We ran r²SCAN+rVV10 on HCl-treated bixbyite Y₂O₃(111) (bare before treatment, 6.2 HCl/nm² adsorbed) (simulation cell with a 1.94 nm² cross-section parallel to the surface) (remark: a rebuilt layer, which a real surface needn't reach; from a provisional projection) and found that its mean H-O ICOHP for added H bonded to 1 O is -9.13 eV and its ⟨ICOBI⟩(H–O), added H, CN_O = 1 is 0.76.
We ran r²SCAN+rVV10 on the reaction B2H6(g) → BH3* + BH3(g) (dissociative adsorption) at the two atoms of one dimer (bare Ge and bare Ge) on 2×1-reconstructed Ge(001), otherwise Cl-terminated (cell cross-section 2.56 nm² parallel to the surface) (remark: the saddle covers only part of the step) and found that its zero-point vibrational contribution to the activation energy out of the adsorbed precursor state is -0.09 eV and its zero-point energy correction to the transition-state energy relative to the separated reactants is -0.07 eV.
We ran PBEsol ΔSCF on r²SCAN+rVV10 geometries on a Cl atom (bonded to Ir of the surface) of reacted PCl3 (split into Cl2P (on Ir and O) and Cl (on Ir)) on Ir(111), with a quarter layer of O in fcc hollows (2×2) (coverage 0.98 per nm²) (remark: its lab check passed, but had no case like this; other products may be lower) and found that its Cl 2p3/2 core-level binding energy relative to EF (calibrated against one experimental peak) is 197.07 eV.
When the gas-phase dissociative ionization e⁻ + Mo(O)Et → MoEt + O⁺ + 2 e⁻ is calculated with ωB97M-V//ωB97X-D3(BJ) (remark: not checked against measurements), the thermochemical threshold Eth(0 K) is 19.83 eV.
We ran r2SCAN on hcp-Ti symmetric tilt GB, GB plane (112̄1), tilt axis [11̄00] (remark: not checked against measurements; r2SCAN puts another bulk phase lower; a lower structure may exist; may depend on the cell's size) and found that its work of separation into two free surfaces is 3.92 J m⁻².
When the reaction Si-O + H2 → Si-H + H-O of one molecule with one Si-O bond in phosphosilicate glass (PSG) with P:Si = 1:8 (Si₃₂P₄O₇₄ model) (attack at the Si of one SiO4 unit, 1.63 Å bond picked for low final-state energy, leaving O shared by 2 Si with a bridging angle of 156°) is calculated with PBE0-D3(BJ) on r²SCAN+rVV10 geometries (remark: barely checked against measurements; the glass is a bond-switching model; probably about 0.2 eV too low, to judge by coupled cluster on molecules), the energy of the activated complex relative to the free gas and the bare glass is 2.47 eV and the ETS − E(lowest state of the molecule beside the bond) is 2.27 eV.
When the step along [010] on the Al-terminated (100) surface of RuAl (Pm3̄m, no. 221) (unreconstructed, one layer high, from the vicinal (401) surface with terraces 11.9 Å wide, second lowest-energy edge termination in PBEsol at midway chemical potentials, whose least coordinated atom is Al with 8 neighbours, with 0.5 fewer Al atoms per period than the crystal and its terraces would have) is calculated with r²SCAN+rVV10 on rescaled PBEsol geometries (remark: this method missed its lab check), the formation energy per step period at the center of the chemical potential range bounded by the pure elements is 1202 meV, the step energy per unit length at chemical potentials midway between the pure-element limits is 403.2 meV/Å, the step energy per repeat unit under Ru-rich conditions (Δμ_Ru = 0 relative to elemental Ru) is 852 meV and the step energy per repeat unit under Al-rich conditions (Δμ_Al = 0 relative to elemental Al) is 1552 meV.
We ran r²SCAN-D4//PBE0-D3(BJ) on the gas-phase reaction Ir(hfac)(cod) + H2 → IrH(cod) + Hhfac (cod: 1,5-cyclooctadiene, hfac: hexafluoroacetylacetonato) (remark: not checked against measurements) and found that its ΔH_298K for the reaction is 213.6 kJ/mol.
We ran rev-vdW-DF2 on *C₂H₅ decomposition to *CH₃ + *CH₂ over the Si-terminated (021) facet of ZrSi₂ (lattice constants c < a < b) and found that its breaking C–C bond length in the transition state is 2.31 angstrom, its ν‡ (magnitude of the imaginary frequency, fixed slab) is 346 1/cm, its net atomic Bader charges summed over the adsorbate in the transition state is -1.06 e and its ZPE correction to the forward barrier is -0.11 eV.
When an O atom (neighbours Zn at 1.90 Å (which has 4 O), Zn at 2.01 Å (5 O), In at 2.10 Å (5 O)) in In-Zn-O in the amorphous phase (In:Zn at. ratio 1:2) (sample 1, generated by quenching, no defect introduced) is calculated with r2SCAN (remark: not checked against measurements; a learned potential made the glass), the ΔEB(O 1s, initial state) with respect to the pristine-film O average is -0.40 eV.
When the reaction aniline → NHPh* + H* (by N-H scission) on clean Pt(111) (surface cell area 1.07 nm², p = 10 Pa) is calculated with transition-state theory on rev-vdW-DF2//r²SCAN+rVV10 (remark: this method missed its lab check on sticking probabilities; its electronic state is in doubt), the Arrhenius Ea of the reaction from the adsorbed state at 250 °C is 0.87 eV, the log k (base 10, k in s⁻¹) for the surface reaction from the adsorbed state at 250 °C is 4.1, the decadic logarithm of the reverse reaction rate constant, k in s⁻¹, at 250 °C is 9.7 and the log10 of the reaction probability at 250 °C is 0.0.
We ran one-shot HSE06 on r²SCAN+rVV10 orbitals and geometries on a vacuum-separated HfO₂ (101) slab containing 10 cation planes and constructed from the tetragonal structure (space group P42/nmc) (indices based on a 3.6 × 3.6 × 5.2 Å unit cell, bare surfaces) (remark: not checked against measurements; the k-mesh can miss a band edge) and found that its ionization energy averaged over both surfaces is 7.90 eV, its electron affinity E_vac − EC (avg. of both sides) is 1.95 eV and its calculated VBM–CBM gap (counting any surface states) is 6.0 eV.
When the sodium–antimony neutral-atom pair in isolation (pair energy minus the sum of the isolated-atom energies, lowest state found) is calculated with scalar-relativistic ωB97M-V (remark: not checked against measurements), the interaction energy at a separation of 1.8 Å is 4.934 eV, the interaction energy at a separation of 2 Å is 2.154 eV, the interaction energy at a separation of 2.2 Å is 0.355 eV, the interaction energy at a separation of 2.4 Å is -0.642 eV and the interaction energy at a separation of 2.6 Å is -1.120 eV.
We ran r²SCAN-D4//ωB97X-D3(BJ) on the gas-phase proton-transfer reaction SiBr₄ + HI → SiBr₃I + HBr (remark: the same calculation in ωB97M-V missed its lab check on activation energies) and found that its enthalpy of the singlet transition state relative to the separated reactants at 298 K is 156.8 kJ/mol.
When Pd (Fm3̄m, no. 225) is calculated with rev-vdW-DF2, the maximum phonon frequency without LO-TO splitting is 222 1/cm, the E_ZPE is 0.027 eV/atom and the S_vib at 298 K per mole of formula units is 36.2 J/(mol K).
When a recoiling Ge atom in SiGe (F-43m) (bonded to 4 Si, 144-atom cell at 0 K, kicked along [0.32 -0.48 1], 26° from pointing at a bonded neighbour, on a line that passes 1.1 Å from the Si atom 2.2 Å ahead, one trajectory after a recoil of 17.2 eV) is calculated with r²SCAN molecular dynamics, the instantaneous KE of the primary recoil (t = 59.49 fs) is 3.05 eV, the instantaneous KE of the primary recoil (t = 92 fs) is 1.26 eV, the instantaneous KE of the primary recoil (t = 131.75 fs) is 0.18 eV, the instantaneous KE of the primary recoil (t = 201.3 fs) is 1.53 eV, the instantaneous KE of the primary recoil (t = 295.7 fs) is 0.40 eV and the instantaneous KE of the primary recoil (t = 444.75 fs) is 0.75 eV.
When an O atom (bonded to 2 In and 2 Zn at 2.03 to 2.15 Å) in amorphous InGaZnO₄ quenched at 270 K/ps (sample 2, generated by quenching, no defect introduced) is calculated with r²SCAN with semicore states (remark: such values missed their lab check; a learned potential made the glass), the C_Q(¹⁷O) is 4.28 MHz.
We ran HSE06 on Ni on In's site in bixbyite In2O3 (Ia-3) (charge 0, spin 1/2, on the In site with 6 O at a mean 2.18 Å, about Ci symmetry, nucleus: In with 6 O at 2.12 to 2.24 Å, 3.79 Å from the atom with the most spin, mean of 2 alike) and found that its quadrupolar coupling constant CQ of ¹¹⁵In is -136 MHz, its η is 0.66, its net spin within the atom's Voronoi cell is 0.001 electrons, its net s-electron spin within the atom's projector augmented-wave sphere is 0.001 electrons and its d contribution to the site's PAW-sphere spin magnetisation is -0.001 electrons.
We ran ωB97X-D3(BJ) on gaseous SiMe3(CH2tBu) (name: trimethyl(neopentyl)silane) and found that its zero-point energy correction is 7.152 eV.
We ran r2SCAN on a Zn atom (bonded to 5 O; to 4 O without the defect; 2.32 Å from the defect) at interstitial H (charge +1; as a hydroxyl; nearest metals Zn at 2.3 Å, Ga at 2.5 Å, In at 2.7 Å, Zn at 2.8 Å and Ga at 3.0 Å) in amorphous In-Ga-Zn oxide (In:Ga:Zn = 1:2:1) (remark: not checked against measurements; a learned potential made the glass; includes a lasting rearrangement of the glass; without the cell's charged background, about 0.2 eV higher per unit of positive charge; with the core hole its sign may differ) and found that its ΔEB(Zn 1s, initial state) with respect to the pristine-film Zn average is -0.15 eV and its initial-state Zn 1s core-level binding energy shift relative to the same atom in the defect-free structure is -0.25 eV.
When an In atom (bonded to 5 O; 3.79 Å from the defect) at an O vacancy (charge 0; the missing O was bonded to 3 In; nearest metals In at 1.3 Å, In at 1.9 Å, In at 2.6 Å, In at 3.6 Å and Zn at 3.8 Å) in a-InGaZnO (In:Ga:Zn = 3:1:2) is calculated with HSE06 on r²SCAN geometries (remark: such values missed their lab check, which had only other elements; a learned potential made the glass), the indium-115 quadrupolar coupling C_Q is 184 MHz.
We ran r2SCAN on substitutional Ge on the Hf site in hafnon (HfSiO₄) and found that its unpaired-spin count for q = +1 is 1, its unpaired-spin count for q = 0 is 0.0 and its unpaired-spin count for q = -2 is 0.0.
When ZrCp(NMe2)3 adsorbed on hydroxylated anatase TiO2(001), with 4.7 terminal OH per nm² (coverage 0.78 per nm², reacted: ZrC11H24N3 (with H from the surface, on O)) is calculated with rev-vdW-DF2//r²SCAN+rVV10 (remark: not checked against measurements; the real surface's reconstruction is left out; other products may be lower), the energy change on reactive adsorption of the gas-phase molecule (negative if exothermic) is -1.90 eV.
When the MnP-type RhSi(011) slab in which one Rh atom 3.3 Å below the Si-terminated surface is replaced by Sb (b < a < c setting) is calculated with rev-vdW-DF2 (remark: a whole plane shifted sideways, so it may depend on the slab's size; metastable, as a structure with a displaced host atom lies lower), the h_Sb above the clean-surface top atomic plane is -3.13 angstrom, the off-site relaxation distance of antimony is 0.23 angstrom, the d_min(Sb–Si) is 2.69 angstrom, the d_min(Sb–Rh) is 2.74 angstrom, the Bader effective charge of Sb is 0.28 e and the maximal displacement magnitude among host atoms is 0.60 angstrom.
When an isolated [100] nanowire with a diameter of 0.47 nm, made of TiSi₂ (Fddd, no. 70) (a shortest and c longest, Ti₂Si₄ per period, 6 atoms in total) is calculated with RPBE on rescaled r²SCAN geometries (remark: this method missed its lab check on elements' work functions; partly reconstructed from the ideal cut), the workfunction ϕ is 3.85 eV.
We ran r2SCAN on Al at an Ta site in a-Ta₅₀C₂₅N₂₅ (site average) (remark: not checked against measurements; a learned potential made the glass) and found that its substitution energy relative to bulk Al and bulk Ta is 1.02 eV.
We ran HSE06 on a Ta interstitial in wurtzite GaN (P6₃mc, no. 186) (remark: a lower state may be missing; the guest may have taken a host atom's site; this method missed its lab check on levels) and found that its full width at half maximum of the emission band at 300 K for hole capture at charge +2 is 0.51 eV.
When substitutional Ti on the Si site in 4H-SiC (at the k site of Si, total magnetic moment 0 μ_B for q = 0 and 1 μ_B for q = -1) is calculated with DD-r²SCAN (remark: such values missed their lab check), the reorganisation energy λ for q = 0, starting at the q = -1 equilibrium geometry is 0.41 eV, the mean number of phonons emitted (Huang–Rhys factor) on relaxing in charge state 0 from the charge -1 geometry is 5.9, the effective harmonic phonon energy of the q = 0 potential energy curve in the 0/-1 configuration coordinate diagram is 62 meV, the reorganisation energy λ for q = -1, starting at the q = 0 equilibrium geometry is 0.39 eV, the mean number of phonons emitted (Huang–Rhys factor) on relaxing in charge state -1 from the charge 0 geometry is 5.8 and the effective harmonic phonon energy of the q = -1 potential energy curve in the 0/-1 configuration coordinate diagram is 58 meV.
We ran r2SCAN on an ordered substitutional alloy with C occupying 1/8 of the Si sites in Si (Fd3̄m, no. 227) (P4̄3m Si₇C cell, zero net charge, [111] tensile loading, transverse and shear stresses relaxed) (remark: not checked against measurements; earlier instabilities weren't tested) and found that its ideal tensile strength (first maximum of the true stress) is 18.9 GPa, its ε_eng at peak tensile stress is 11.8 % and its relative change in theoretical tensile strength σth vs. the pure host is -11.7 %.
We ran harmonic transition-state theory on rev-vdW-DF2 on the decomposition of adsorbed Al(CH₃CH(CH₂)CH₃)3Cl to adsorbed Al(CH₃CH(CH₂)CH₃)3 and adsorbed Cl on Al₃Sc(111) terminated by both Al and Sc (remark: this method missed its lab check on barriers; only an estimate, as no saddle converged) and found that its log10(k1/s⁻¹), forward step, T = 200 °C is 10.9, its log10(k1/s⁻¹), forward step, T = 300 °C is 11.3, its log10(k1/s⁻¹), forward step, T = 400 °C is 11.5 and its log10 of the site-normalized backward rate constant in s⁻¹ at unit coverages, 300 °C is 7.1.
We ran transition-state theory with Eckart tunneling on ωB97M-V//ωB97X-D3(BJ) on the gas-phase reaction Al(CH3CH(CH3)O)(CH3)2 + SiH(OSiH3)3 → AlH(CH3CH(CH3)O)(CH3) + Si(CH3)(OSiH3)3 (second reactant: a molecular model of a hydride; surface modeled: silica) (remark: not checked against measurements) and found that its base-10 logarithm of the high-pressure-limit probability of reaction per collision at 100 °C is -21.1, its base-10 logarithm of the high-pressure-limit probability of reaction per collision at 200 °C is -18.4, its base-10 logarithm of the high-pressure-limit probability of reaction per collision at 300 °C is -16.5 and its base-10 logarithm of the high-pressure-limit probability of reaction per collision at 400 °C is -15.2.
We ran PBEsol on r²SCAN+rVV10 geometries on W in place of Hf at the 180° domain wall on (010) in polar orthorhombic (Pca21) HfO2 (with the tetragonal pattern reversed and the polar layers in register, which is locally Pbca, charge +2, defect at (0, 0, 0) of the non-polar parent's cell, one defect per 53 Å² of wall) (remark: not checked against measurements; uncorrected for its images' field, which can attract the wall) and found that its energy of attraction between the defect and the domain wall (negative if they repel) is -0.009 eV and its magnitude of the defect energy difference between the two domains is 0.001 eV.